Ge(100)-(2×1) saturated with coadsorbed SH and H (one of each per dimer, SH in a same-side arrangement along the row), etch step (*Ge)2(*GeH)Ge(SH) + HCl(g) → (*Ge)2(*GeH)GeCl + H2S(g) (HCl replacing SH), Ge site (starting bonds S 2.27, Ge 2.45, Ge 2.46, Ge 2.51 Å) whose 2.27 Å bond is broken, cell area 1.28 nm² by RPBE//r²SCAN+rVV10 (remark: not checked against measurements) -> adsorption energy of the pre-reaction complex (negative if exothermic) -0.02 eV, net energy change from isolated reactants to isolated products -0.22 eV, energy of reaction from infinitely separated reactants to surface-bound products prior to desorption -0.13 eV, desorption energy E$_{des}$ of the volatile product -0.08 eV
clean InSb(110), reaction GaCl3(g) → GaCl2* + Cl* (dissociative adsorption; GaCl2 goes to the Sb atom and Cl to the In atom) at two bonded surface atoms (bare In and bare Sb), 1.80 nm² cell by rev-vdW-DF2//r²SCAN+rVV10 (remark: not checked against measurements) -> precursor-state adsorption energy before reaction (negative = bound) -1.86 eV, ΔE$_{rxn}$ from the separated reactants to the product -1.50 eV
bare a-InGaZnO$_4$, reaction ZnEt2 → ZnEt* + Et* (dissociative adsorption), computational cell spanning 1.16 nm^2 by RPBE//r²SCAN+rVV10 (remark: not checked against measurements; one patch of a glass that a learned potential made) -> energy of adsorption of the unreacted species (exothermic taken as negative) -0.12 eV, ΔE$_{rxn}$ (separated reactants → product) -0.42 eV, ΔE from isolated reactants to the product in its lowest-energy configuration found -0.94 eV
AlN(0001), with three F for every four top Al atoms, etch step *AlF + HF(g) → *AlF-F + H (on 1 N) (HF splitting its H-F bond), at a site with one Al that starts bonded to F at 1.67, N at 1.91, N at 1.93 and N at 1.93 Å, 1.00 nm² cell by RPBE//r²SCAN+rVV10 (remark: not checked against measurements; the polar slab has an unscreened field) -> adsorption energy of the pre-reaction complex (negative if exothermic) -0.84 eV, reaction energy ΔE$_r$ (product relative to isolated reactants) -0.28 eV
amorphous SiO$_2$ (4.1 F nm⁻²), ligand transfer F* + GaCl3 → Cl* + GaFCl2, which hands Cl to a top Si atom (originally bonded to 3 O and 1 F), in-plane supercell area: 1.45 nm2 by ωB97M-V//r²SCAN+rVV10 with a CCSD(T) cluster correction (remark: not checked against measurements; one patch of a glass that a learned potential made; the surface is metastable, as it has a lower form) -> adsorption energy of the unreacted molecule (negative = exothermic) -0.64 eV, energy of reaction between the separated reactants and the separated products 0.96 eV, energy change from the separated reactants to the products as adsorbed, desorption not included -0.04 eV, desorption energy of the volatile product 1.00 eV
4H-SiC(11$\bar{2}$0):H surface, reaction CH4(g) + H* → CH3* + H2(g) (exchange with a surface group; the two bonds swap partners) at a surface Si atom, computational cell spanning 1.07 nm^2 by RPBE//r²SCAN+rVV10 (remark: not checked against measurements) -> energy of adsorption of the unreacted species (exothermic taken as negative) 0.07 eV, net energy change from isolated reactants to isolated products 0.63 eV, net energy change for adsorption plus surface reaction, starting from separated reactants and excluding product desorption 0.65 eV, E$_{des}$ of the gas-phase product -0.02 eV
bare GaAs(110), etch step *AsH + HF(g) → F (on 1 Ga) + *AsH-H (HF splitting its H-F bond; once the site has reacted with 1 HF), 1.35 nm² cell by HSE06-D3(BJ)//r²SCAN+rVV10 (remark: not checked against measurements) -> adsorption energy of the pre-reaction complex (negative if exothermic) -0.84 eV, reaction energy ΔE$_r$ (product relative to isolated reactants) 0.07 eV
(100)-oriented Si$_{0.5}$Ge$_{0.5}$ with a 2×1 surface whose dimer atoms each carry one H, etch step H2O2(g) → H2O (near the surface, with no covalent bond to it) + O (on the site's neighbour Ge and a further Ge), with the surface's Ge-Ge parted (the first reaction of H2O2 near the Si-Ge back bond of (*Ge)(*GeH)(*Si)SiH), near the site: one Ge that starts bonded to Si at 2.40, Ge at 2.43, Ge at 2.45 and Ge at 2.45 Å, 1.22 nm² cell by rev-vdW-DF2//r²SCAN+rVV10 (remark: not checked against measurements; one random arrangement of the alloy) -> adsorption energy of the pre-reaction complex (negative if exothermic) -0.30 eV
hydroxylated α-Al$_2$O$_3$(0001) surface with 15.3 nm⁻² of bridging OH, reaction O-H* + Al(OMe)3 → O-Al(OMe)2* + MeOH (first ligand exchange), computational cell spanning 1.37 nm^2 by RPBE//r²SCAN+rVV10 (remark: not checked against measurements) -> energy of adsorption of the unreacted species (exothermic taken as negative) -1.08 eV, net energy change from isolated reactants to isolated products -0.46 eV, reaction energy at the best site found, after byproduct desorption and relative to the separated reactants -0.90 eV, net energy change for adsorption plus surface reaction, starting from separated reactants and excluding product desorption -0.95 eV, E$_{des}$ of the gas-phase product 0.49 eV
H-terminated Si(111) (one H per surface Si atom), etch step (*Si)GeH2Cl + H2O(g) → *SiH + GeH2Cl(OH)(g) (H2O breaking the last Ge-Si back bond), lateral cell size: 1.15 nm² by HSE06-D3(BJ)//r²SCAN+rVV10 with a ωB97M-V cluster correction (remark: not checked against measurements) -> adsorption energy of the pre-reaction complex (negative if exothermic) -0.22 eV, net energy change from isolated reactants to isolated products 0.33 eV, energy of reaction from infinitely separated reactants to surface-bound products prior to desorption 0.08 eV, desorption energy E$_{des}$ of the volatile product 0.25 eV
unpassivated InAs(110) surface, reaction Si2Cl6 → SiCl3* + SiCl3* (dissociative adsorption; SiCl3 = trichlorosilyl), 1.57 nm² simulation cell by rev-vdW-DF2//r²SCAN+rVV10 (remark: not checked against measurements) -> precursor-state adsorption energy before reaction (negative = bound) -0.69 eV, ΔE$_{rxn}$ from the separated reactants to the product -1.20 eV
rutile-phase TiO$_2$(110) without adsorbates, reaction MeOH → OMe* + H* (dissociative adsorption), 1.15 nm² simulation cell by r²SCAN+rVV10 (remark: not checked against measurements; sensitive to the slab's thickness) -> precursor-state adsorption energy before reaction (negative = bound) -1.38 eV, ΔE$_{rxn}$ from the separated reactants to the product -1.55 eV